Computed values

## Mn2HfZr2S8 (C2/m)
PET-OMat-S (machine-learned potential) results
shear modulus (Hill average): 23.31 GPa
Young's modulus (Hill average): 61.15 GPa
highest zone-centre vibration of the computed cell: 351.3 cm⁻¹
energy of mixing from Mn2Zr3S8 and Mn2Hf3S8 in the C2/m structure: -1.264 meV/atom
Poisson's ratio (Hill average): 0.311
longitudinal speed of sound in a polycrystal: 4.457 km/s